Calculated properties

| compound | space group | measured | method | remark | result |
|---|---|---|---|---|---|
| NbMo | Cmmm | Nb0.5Mo0.5 (alloy, bcc, Im-3m): Debye temperature 380 K (calorimetric) | r²SCAN | metallic, and in good metals electrons carry most of the heat | κel at 300 K from the Wiedemann–Franz relation 140 W/mK; Pugh's ratio B/G 3.12; longitudinal wave speed cL 5.83 km s⁻¹; S-wave velocity VS 2.76 km s⁻¹; mean sound speed 3.11 km s⁻¹; TD 362 K; lower limit of lattice thermal conductivity 0.97 W/mK |
| NiCuSn2 | P-3m1 | - | r²SCAN | - | formation energy from the elements -0.11 eV atom⁻¹ |
| HfMn2 | R-3m | - | r²SCAN | - | unscreened Drude plasma energy 3.47 eV; lowest bare plasma energy over all polarisations 3.26 eV; energy of the lowest-lying plasmon 8.93 eV; solar absorptance of an opaque sample 43 %; visible light transmittance of a 10 nm film 20 %; spectral width of the hyperbolic regime 0.00 eV |
| NiPO4 | Cmcm | - | HSE06 | - | computed band gap in one spin channel 7.21 eV |
| hexagonal Rb3Sb | - | - | r2SCAN+rVV10 shifted to the HSE06 gap | - | long-wavelength refractive index 2.56; ion-clamped dielectric constant 6.57; n at 589 nm 2.39; optical anisotropy Δn in the long-wavelength limit 0.172; optical birefringence at 589 nm 1.015; absorption threshold for vertical transitions at α = 1 μm⁻¹ 0.86 eV |
| TiRh2Cu | Pmmn | - | r²SCAN | - | Vzz at the Ti nucleus -0.01 ×10²¹ V/m²; Vzz at the Rh nucleus -1.73 ×10²¹ V/m²; quadrupole asymmetry parameter for rhodium 0.83; Vzz at the Cu nucleus 0.10 ×10²¹ V/m²; quadrupole asymmetry parameter for copper 0.19; modulus of the copper nuclear quadrupole coupling e²Qq/h 0.507 MHz |
| Sc5P2 | P-1 | - | r²SCAN | - | average Bader volume of Sc 16.7 Å3; average Bader volume of P 29.5 Å3 |
| Ti2Pd8As | Immm | - | r²SCAN | - | titanium 3d occupation number per atom 2.6; normalized first moment of the occupied Ti 3d projected density of states about EF -2.60 eV; palladium 4d occupation number per atom 9.2; normalized first moment of the occupied Pd 4d projected density of states about EF -3.45 eV; arsenic 4s occupation number per atom 1.5; normalized first moment of the occupied As 4s projected density of states about EF -12.62 eV |
| Ca5V3O12Cl | P6_3/m | - | r²SCAN | - | atomic volume 14.3 Å^3/atom |
| Tl3Hg2Cl7 | I4/mmm | - | r2SCAN+rVV10 | - | formation energy from the elements -1.00 eV atom⁻¹ |
| NaMg4Os2H13 | P6_3/mmc | - | r²SCAN | - | energy offset between the first and second valence bands 0.00 eV |
| NdVO3 | P-1 | - | r2SCAN+U | - | non-4f contribution to the total magnetic moment 0.00 μB per formula unit |